We ran DFT-PBE on Ag5CuIn2 in Pmm2, #25 (+1.8% shear strain between [100] and [001]) and found that its calculated band gap is 0.00 eV. When RuCu2Al6 in I4/mmm, #139 (at 3 GPa) is calculated with PET-MAD-S 1.6 (machine-learned potential), the volume is 15.8 Å³ per atom. When InAlO3 in R32, #155 (-2% biaxial strain in the (10-10) plane) is calculated with HSE06@PBE, the calculated smallest direct gap is 4.660 eV. When RbLaO2 in R-3m, #166 is calculated with HSE06@PBE, the calculated smallest direct gap is 4.875 eV. We ran DFT-HSE06 on Ti3SiO8 in Pm, #6 and found that its calculated band gap is 4.29 eV. When Sr2ZrTiO6 in Pmm2 is calculated with DFT-r2SCAN, the volume is 13.3 Å³ per atom. We ran DFT-PBEsol on CsPbBr2I in P4/mmm, #123 (-1.6% uniaxial strain along [110]) and found that its energy relative to the unstrained cell is 0.647 meV/atom and its uniaxial stress, positive in tension is -0.282 GPa. We ran SevenNet-l3i5 (machine-learned potential) on TaNbP2 in Imm2, #44 (+0.8% biaxial strain in the (001) plane) and found that its lowest optical phonon at the zone centre (negative if imaginary) is 127.9 cm⁻¹. We ran PBE+D3(BJ) on ZrGeTe in P4/nmm (-1.2% uniaxial strain along [001]) (remark: without LO-TO splitting) and found that its top optical phonon is 251 cm⁻¹. We ran PET-MAD-S 1.6 (machine-learned potential) on Ca4PNbS8 in C2/m, #12 and found that its bulk modulus is 57 GPa. We ran PW91 on Pb5C4Ge in R3m, #160 (at 0.5 GPa) and found that its volume is 22.3 Å³ per atom. When Ga8P7As in Cm is calculated with DFT-PBEsol, the volume is 20.5 Å³ per atom. We ran DFT-PBEsol on WMo2N3 in P-3m1 and found that its density of states within about 0.4 eV of the Fermi level is 0.459 states/eV per atom. When Zr3Ag in Pm-3m is calculated with DFT-PBEsol, the lowest optical phonon at the zone centre (negative if imaginary) is 106.5 cm⁻¹. We ran DFT-PBE on Sn7C in P-43m, #215 (-1.5% biaxial strain in the (001) plane) and found that its volume is 30.5 Å³ per atom. We ran PBEsol+D3 on BiSeI in Pnma (on the lattice of BiSI) (remark: doubtful) and found that its hole mass (harmonic mean over directions) is 0.390 m_e.